Simulation summary

BEEF-vdW + harmonic transition-state theory on rescaled rev-vdW-DF2 geometries and vibrations run on near-surface diffusion of atomic O into the Ru(10-10) slab, 1.4 O atoms per nm², from the lowest-energy adsorption site to the lowest-energy subsurface site at depth ≤ 2.15 Å finished: log₁₀(k/s⁻¹) at 200 °C = -26.8, log₁₀(k/s⁻¹) at 300 °C = -19.9, log₁₀(k/s⁻¹) at 400 °C = -15.1
HSE06 on r²SCAN+rVV10 geometries run on Pbcn ZrO2 (100) slab in vacuum (6 cation layers), clean surfaces, biaxial strain ε = -1.5%, indices of the 5.0 × 5.6 × 5.2 Å bulk cell (remark: not checked against measurements; the Pbcn crystal isn't quite a minimum; the film left that phase as it relaxed, and what it became depends on the search; the k-mesh can miss a band edge) finished: ionization energy averaged over both surfaces = 8.39 eV, electron affinity E_vac − EC (avg. of both sides) = 3.38 eV, calculated E_gap (counting any surface states) = 5.0 eV
RPBE//rev-vdW-DF2 run on *CH3CH2CH3 → *CH3CHCH3 + *H on NiSi2(111) (Si-terminated) (remark: the reactant is unbound in this method, so this means little) finished: forward barrier Ea,fwd, referenced to the adsorbed reactant = 1.78 eV
ωB97M-V//ωB97X-D3(BJ) run on OH⁺ + MgBr + 2e⁻ fragmentation channel of gas-phase MgBr(OH) under electron impact (remark: not checked against measurements) finished: reaction threshold energy from thermochemistry at 0 K = 17.62 eV
LAK on r²SCAN geometries run on non-crystalline In–Ga–Zn oxide with [In]:[Ga]:[Zn] = 4:2:3, Ga atom (neighbours O at 1.81, 1.81 and 1.97 Å; H at 1.58 Å; nearest metal In at 2.91 Å; 1.58 Å from the defect) at an O vacancy holding one H (charge +1; as H on metal; the missing O was bonded to 1 In, 1 Ga and 1 Zn; nearest metals Ga at 2.0 Å, Zn at 2.0 Å, In at 2.2 Å, In at 3.2 Å and In at 3.3 Å) (remark: such values missed their lab check; a learned potential made the glass; includes a lasting rearrangement of the glass) finished: ⁷¹Ga QCC (C_Q) = 27.1 MHz, EFG asymmetry parameter η = 0.48
PBEsol on HSE06 geometries run on HfO2 on In-terminated InP(001), model's 38 P atoms bonded to four In in the InP in a stack (remark: atoms' shifts narrowly missed their lab check; one small model of the interface) finished: site-averaged P 2p XPS binding energy shift from the mean peak position inside the InP (initial-state approximation) = -0.01 eV, initial-state P 2p XPS shift (minimum, referenced to the average peak position inside the InP) = -0.30 eV, maximum initial-state P 2p binding energy shift relative to the average line inside the InP = 0.16 eV
optB88-vdW//rev-vdW-DF2 run on SiHCl3_ads on molybdenum (111) (remark: the same calculation in rev-vdW-DF2 missed its lab check; some starts fell apart, so it may be short-lived) finished: chemisorption or physisorption energy (negative if bound) = -0.77 eV, formation energy E_f with respect to gaseous HCl, SiH4 and H2 = -3.27 eV
r2SCAN run on zinc-blende AlAs (space group F-43m), Cu on Al's site (remark: the spin is unsure) finished: number of unpaired electrons in the -1 charge state = 1, number of unpaired electrons in the -2 charge state = 0.0